The hafnium-sulfur pair (Hf(Si)–S(O)) in alpha-quartz SiO₂ (P3₂21, No. 154) (charge -1, spin 1/2, about C1 symmetry, nucleus: S with 1 Si at 2.06 Å and 1 Hf at 2.42 Å, part of the defect, 2.42 Å from the atom with the most spin) was studied in PBEsol on HSE06 geometries (remark: this charge is never the stable one), where its quadrupole coupling eQVzz/h of ³³S equals -14.3 MHz and its net spin on the atom (in its Voronoi cell) equals 0.116 electrons. gaseous S(NHMe)(NEtMe) (name: (ethylmethylamido)(methylamido)sulfur) was studied in G0W0@ωB97X-D3(BJ)//ωB97X-D3(BJ), where its binding energy of occupied level 1 (counted from the highest, with levels of like energy grouped) equals 8.6 eV, its binding energy of occupied level 2 (counted from the highest, with levels of like energy grouped) equals 8.8 eV, its binding energy of occupied level 3 (counted from the highest, with levels of like energy grouped) equals 9.8 eV, its binding energy of occupied level 4 (counted from the highest, with levels of like energy grouped) equals 12.0 eV, its binding energy of occupied level 5 (counted from the highest, with levels of like energy grouped) equals 12.5 eV and its binding energy of occupied level 6 (counted from the highest, with levels of like energy grouped) equals 13.3 eV. The reaction O-H* + WCl6 → O-WCl5* + HCl (first ligand exchange) on hydroxylated Al₂O₃(0001) of the α phase, with 15.3 bridging OH groups per nm² (1.37 nm² cell) was studied in r2SCAN+rVV10 (remark: the saddle covers only a later part of the step), where its change in the cell's outward dipole (at the transition state, from the surface before the step) equals -1.74 e Å. diffusion of H along the fcc Ir Σ5 (210)[001] symmetric tilt GB was studied in RPBE (remark: the same calculation in r2SCAN missed its lab check), where its segregation energy from its most stable site in bulk Ir (negative if bound) equals -0.82 eV. Within HSE06-D3(BJ)//r2SCAN+rVV10, the reaction O-Sn(OMe)3* + H2O → O-Sn(OH)(OMe)2* + MeOH (co-reactant's ligand exchange; following O-H* + Sn(OMe)4 → O-Sn(OMe)3* + MeOH; the grafted Sn is bonded to one O and one OH of the surface) on hydroxylated rutile SnO2(110), with 4.7 terminal OH and 4.7 bridging OH per nm² (1.29 nm² cell) (remark: sensitive to the slab's thickness; the starting surface has a lower form) is found to have a calculated gap of the thin slab with its surface states (before the step) of 2.20 eV, a highest occupied level of the slab (before the step, relative to vacuum) of -7.28 eV, a lowest unoccupied level of the slab (before the step, relative to vacuum) of -5.08 eV, a calculated gap of the thin slab with its surface states (at the transition state) of 2.11 eV, a calculated gap of the thin slab with its surface states (after the step, with any gaseous product gone) of 2.09 eV and a highest occupied level of the slab (after the step, with any gaseous product gone, relative to vacuum) of -7.25 eV. Within ωB97X-D3(BJ), gaseous WO(SiF3)F3 is found to have a dipole moment of 1.16 D. Within transition-state theory on rev-vdW-DF2//r2SCAN+rVV10, the etch step (*Si)2SiCl2 + Cl2(g) → (*Si)SiCl3 + *SiCl (Cl2 breaking the Si-Si back bond; once the site has reacted with 1 Cl2) on dimerized Si₀.₅Ge₀.₅(100)-(2×1) with all dimer atoms singly capped by chlorine (at the Si that starts bonded to Cl at 2.04, Cl at 2.06, Si at 2.33 and Si at 2.33 Å, whose 2.33 Å bond breaks, 1.22 nm² cell) (remark: r2SCAN+rVV10 missed its lab check on barriers; a higher saddle may lie on the way; a lower path may exist; includes the strain of a crowded layer; one random arrangement of the alloy) is found to have a log10 of the rate of crossing the barrier in s⁻¹ (from the gas at 1 Torr, per free site, 25 °C) of -9.4, a log10 of the rate of crossing the barrier in s⁻¹ (from the gas at 1 Torr, per free site, 250 °C) of -4.4, a log10 of the rate of crossing the barrier in s⁻¹ (from the gas at 1 Torr, per free site, 600 °C) of -1.6, a log10 of the rate constant of crossing the barrier in s⁻¹ (from the adsorbed state, 25 °C) of -2.9 and a log10 of the rate constant of crossing the barrier in s⁻¹ (from the adsorbed state, 250 °C) of 3.2. An ordered monolayer of the carboxylic acid C12H22O2 (R-COOH → RCOO* + H*, R = undec-10-enyl, H* on a surface anion) on clean GaN(101̄0) surface (3.04 molecules per nm², 1 per cell) was studied in r2SCAN+rVV10 on rev-vdW-DF2 geometries (remark: not checked against measurements), where its reaction energy per molecule (from the uncoated surface and the gas, negative if favourable) equals -4.49 eV. Within r2SCAN, Ti at the Ir(111)/3C-SiC(111) coincidence interface with Si-terminated SiC (substituting on the most compressed Ir site, one solute atom per 0.77 nm², matched at 4:3 surface cells, rotated by 30°, SiC strained by 1.9% and 1.9%) (remark: not checked against measurements; an idealized interface, with no sites tried inside the SiC) is found to have a segregation energy from a substitutional site in bulk Ir (negative if bound) of -0.06 eV. Within CCSD(T)//ωB97X-D3(BJ), the gas-phase dissociation MoCl4(OMe) → MoCl4 + OCH3 (remark: not checked against measurements; some of this molecule's thresholds have a large triples correction) is found to have a bond dissociation energy at 0 K of 2.42 eV. the reaction Cu(hfac)(cod)* → Cu(hfac)* + cod* on Al-terminated θ-CuAl2(001) precovered with 15.9 Al per nm² (1.83 nm² cell, cod: 1,5-cyclooctadiene, hfac: hexafluoroacetylacetonate) was studied in RPBE//rev-vdW-DF2 (remark: the saddle has no imaginary mode on a rigid slab; the surface itself rearranges), where its energy of the transition state relative to the gas-phase reactant equals -0.25 eV. Within PBE0-D3(BJ)//ωB97X-D3(BJ), the gas-phase ligand exchange Ga(CH3)3 + SiCl(CH3)3 → Ga(CH3)2Cl + Si(CH3)4 (remark: not checked against measurements) is found to have an activation enthalpy at 298 K (from separated reactants, singlet path) of 121.1 kJ/mol. A Zn atom (bonded to 4 O; 3.86 Å from the defect) at an O vacancy (charge +2; the missing O was bonded to 1 In, 1 Ga and 2 Zn; nearest metals Zn at 2.1 Å, Zn at 2.3 Å, Ga at 2.3 Å, In at 2.6 Å and Ga at 2.9 Å) in amorphous mixed oxide of indium, gallium and zinc in the atomic proportions 1:1:4 was studied in r2SCAN (remark: not checked against measurements; a learned potential made the glass; without the cell's charged background, about 0.2 eV higher per unit of positive charge; with the core hole its sign may differ), where its initial-state Zn 1s binding-energy shift (relative to its element's mean in the defect-free film) equals -0.25 eV and its initial-state Zn 1s binding-energy shift (relative to the same atom without the defect) equals -0.11 eV. The reaction Si-N + HCl → Si-Cl + H-N of one molecule with one Si-N bond in amorphous Si2N2O (at one 1.76 Å bond picked as typical, with the attacked Si bonded to 1 O and 3 N, and the leaving N to 3 Si at angles of 134° and 139° to the bond) was studied in transition-state theory on r2SCAN+rVV10 (remark: not checked against measurements; a learned potential made the glass; no tunnelling or back reaction), where its log10 of the prefactor in s⁻¹ (including the zero-point term, 900 °C) equals 13.6. Within r2SCAN, Zn-doped GaAlAs₂ (P-4m2, 6.25% of Ga sites substituted, 6.8×10²⁰ cm⁻³) (ordered alloy, periodic array of neutral dopants, at the undoped r2SCAN lattice, no spin-orbit coupling) (remark: not checked against measurements) is found to have a shift on doping of the lowest level into which the conduction band edge splits of 0.048 eV, a spectral weight of the lowest level into which the conduction band edge splits of 78 %, a shift on doping of the second-lowest level into which the conduction band edge splits of 0.219 eV and a spectral weight of the second-lowest level into which the conduction band edge splits of 16 %. Within RPBE on rescaled rev-vdW-DF2 geometries, Ir on one top-plane Si site of the Si-terminated hexagonal MoSi₂(101̄1) surface (remark: the same calculation in rev-vdW-DF2 missed its lab check on pure metals; metastable, as a structure with a displaced host atom lies lower) is found to have a substitution energy (Ir taken from solid Ir, Si returned to solid Si) of 1.23 eV and a segregation energy (from the like site 4.5 Å deep, negative if this site is favored) of -0.48 eV. Within HSE06 on r2SCAN geometries, an O atom (bonded to 3 In and 1 Zn; 3.81 Å from the defect) at an O vacancy holding one H (charge +1; as H on metal; the missing O was bonded to 3 In and 1 Ga; nearest metals In at 2.3 Å, In at 2.4 Å, Ga at 2.4 Å, In at 2.5 Å and Ga at 2.8 Å) in amorphous In-Ga-Zn oxide (In:Ga:Zn = 2:3:1) (remark: such values missed their lab check; a learned potential made the glass) is found to have a quadrupole coupling C_Q of ¹⁷O of 2.69 MHz. The reaction O-H* + O-Ti(OMe)3* → (O)2Ti(OMe)2* + MeOH (later ligand exchange; following O-H* + Ti(OMe)4 → O-Ti(OMe)3* + MeOH; the grafted Ti is bonded to one O and one OH of the surface) on hydroxylated anatase TiO₂(001) surface with a terminal OH density of 4.7 nm⁻² (1.28 nm² cell) was studied in ωB97M-V//r2SCAN+rVV10 (remark: r2SCAN+rVV10 missed its lab check on barriers; may be largely strain; other bonds change too), where its overall barrier (largest rise from any state to a later one, desorption included) equals 1.14 eV. Within r2SCAN+rVV10, a free-standing HfO₂ slab (parent phase: polar orthorhombic Pca21, orientation: (101), cation layers: 8) (polar axis c, with 1 × (O replaced by 2 Cl) on each face per 36 Å² cell) (remark: not checked against measurements; it may have no barrier to the lower form; only metastable) is found to have a mean bond length in cation layer 7 (counted from the polarization's positive face) of 2.109 Å and a mean bond length in cation layer 8 (counted from the polarization's positive face) of 2.168 Å. Within HSE06, hydrogen interstitial defect in a-Sn-Zn-O, Sn/Zn = 1/1 (155-atom sample no. 2, Fermi level at the conduction band minimum, against ½H2) (remark: a learned potential made the glass; not checked against measurements; corrected for the glass's own relaxation) is found to have a formation energy at the most stable site (charge -1, counting only the hydride at -1) of 0.59 eV. Within r2SCAN+rVV10 on rescaled r2SCAN geometries, a bromine interstitial (Brᵢ) in Al₃Sc (Pm3̄m, No. 221) (most stable site, Br takes a site of Al and pushes that atom out, Br next to 9 Al and 4 Sc, host Al displaced off the lattice sites, Br taken from Br2 gas) (remark: not checked against measurements) is found to have a solution energy (without zero-point energy) of 4.10 eV and a solution energy (with zero-point energy from r2SCAN) of 4.11 eV. an O-vacancy defect near the HfO₂(100) (orthorhombic)/Al₂O₃ (amorphous) interface (5.1 Å into the amorphous Al2O3 from interface 2, at a site bonded to 3 Al) was studied in HSE06 (remark: one site in one model), where its net spin moment (charge state 0) equals 0.00 μB and its shortest distance across the vacancy, Al-Al (charge state 0) equals 2.78 Å. The chlorine-nitrogen pair (Cl(O)–N(O)) in beta-Ga₂O₃ (C2/m, No. 12) (charge +1, spin 1/2, on the O site with 3 Ga at a mean 1.91 Å and the O site with 3 Ga at a mean 1.87 Å, about C1 symmetry, nucleus: Ga with 3 O at 1.83 to 1.86 Å and 1 N at 1.89 Å, 1.89 Å from the atom with the most spin) was studied in r2SCAN on HSE06 geometries (remark: the isotropic part lacks core polarization; in a test radical the isotropic part was over 25% off the all-electron value), where its isotropic ⁶⁹Ga hyperfine coupling a equals -126 MHz and its axial ⁶⁹Ga hyperfine coupling b (A∥ = a + 2b) equals 3.09 MHz. The mean spectrum of 8 random O atoms in amorphous mixed oxide of indium, gallium and zinc in the atomic proportions 4:1:1 (defect-free, quenched sample 6, 1 eV broadening, energy scale calibrated to ZnO's measured peak) was studied in r2SCAN with half a core hole (remark: not checked against measurements; a learned potential made the glass), where its peak cross-section of the O K-edge absorption (1st of 3 peaks) equals 0.93 Mb, its peak cross-section of the O K-edge absorption (2nd of 3 peaks) equals 0.93 Mb and its peak cross-section of the O K-edge absorption (3rd of 3 peaks) equals 0.90 Mb. an added carbon atom in amorphous Ru₇₀Ta₃₀ (in one cell, at the most stable site, with nearby atoms Ru 1.98, Ru 2.01, Ru 2.12, Ru 2.14, Ta 2.15, Ta 2.31 Å away) was studied in r2SCAN (remark: a learned potential made the glass), where its Bader charge of C equals -1.12 e, its rough partial volume of C equals 5.8 Å³ and its largest displacement of a host atom (one of Ru) equals 0.29 Å. Within r2SCAN-D4/SMD//B3LYP-D4, the aqueous cleavage of the Si-N bond of SiH(OH)2-NHSiH3 (a cluster model of silicon nitride) by F⁻ with NH4⁺ (3 further explicit waters, etchant at 1 mol/L, its parts already together, associative path) (remark: this method missed its lab check; ωB97M-V's Si-N barriers are far below those from measured etch rates) is found to have a Gibbs energy barrier at 25 °C (largest rise from the reactants or any minimum reached first) of 42.2 kJ/mol and a log10 of the Eyring rate per bond in s⁻¹ (25 °C, 1 mol/L of preassociated etchant) of 5.4. H interstitial in 1:1:1 (In:Ga:Sn) amorphous In-Ga-Sn oxide (charge -1, as a hydroxyl whose O is bonded to Sn at 2.16 Å, In at 2.30 Å, In at 2.38 Å, with the next O 2.04 Å from H) was studied in r2SCAN (remark: a learned potential made the glass; this method's wavenumbers just missed their lab check), where its harmonic O-H stretch wavenumber equals 3432 cm-1, its O-H bond length equals 0.982 Å and its Bader charge of H equals 0.60 e. a 2-atom Al cluster on monolayer MoSe2 (lowest form found, unreacted with the surface) was studied in PBEsol (remark: the same calculation in r2SCAN+rVV10 missed its lab check), where its binding energy per atom against isolated adatoms (positive if bound) equals 0.25 eV, its energy to detach one atom as an isolated adatom equals 0.50 eV, its energy per atom relative to the bulk metal equals 2.01 eV and its binding energy per atom against free atoms (positive if bound) equals 1.80 eV. Within rev-vdW-DF2, H₂O adsorbed on the Al/Ru-terminated RuAl(110) surface is found to have a shortest bond from adsorbate O to surface Ru of 2.34 Å and a O-H bond length within the adsorbate of 0.97 Å. Within PBEsol ΔSCF on r2SCAN+rVV10 geometries, a C atom (bonded to H and C, and to 2 Ru of the surface) of intact adsorbed C2H2 on H_fcc/Ru(0001) at θ_H = 1 (coverage 0.99 per nm²) (remark: at best metastable, as a reacted form is lower; a bond of the surface opens) is found to have a core-level C 1s binding energy (from the Fermi level, calibrated to one measured line) of 283.79 eV. The reaction Si-H + H2S → Si-SH + H2 of one molecule with one Si-H bond in hydrogenated amorphous Si network (H₁₂Si₁₀₈) in which 10% of the atoms are H (at one 1.49 Å bond picked as typical, with the attacked Si bonded to 1 H and 3 Si, and the leaving H to 1 Si) was studied in r2SCAN on r2SCAN+rVV10 geometries (remark: barely checked against measurements; a learned potential made the glass; other bonds change too; some cells of the glass have a lower form; probably about 0.2 eV too low, to judge by coupled cluster on molecules), where its transition-state energy (relative to the free gas and the empty glass) equals 2.35 eV. Si on B's site next to Si on B's site in h-BN (P63/mmc) (at the measured lattice, charge 0) was studied in r2SCAN, where its Bader charge of B (mean over 2 atoms 3.7 Å from the defect's centre) equals 2.21 e, its Bader charge of N (one atom 3.7 Å from the defect's centre) equals -2.20 e, its Bader charge of N (one atom 3.9 Å from the defect's centre) equals -2.20 e and its Bader charge of B (one atom 4.0 Å from the defect's centre) equals 2.21 e.